Simulation summary

We ran HSE06 on the Cl_S substitution with a neighbouring V_S on the far side of free-standing 1L 2H-WS₂ (remark: not checked against measurements) and found that its neutral formation energy from Cl₂ gas and α-S is 4.23 eV.
We ran HSE06 on free-standing 2H-MoS₂ monolayer with Y at the Mo site (remark: not checked against measurements) and found that its formation energy of the neutral defect relative to bulk hcp Y and bulk bcc Mo is 1.39 eV.
When phosphorus ad-atom on a single freestanding sheet of 2H-phase WSe₂ is calculated with r2SCAN+rVV10 (remark: the same atoms are lower as another defect; not checked against measurements), the formation energy when neutral (from black P) is 3.18 eV.